According to GGA-PBE, Cu₃TeS₃Cl (R3m) (ε_biax = -0.8% in the (0001) plane) has an energy relative to the unstrained cell of 0.900 meV/atom and a mean in-plane stress, positive in tension of -0.776 GPa.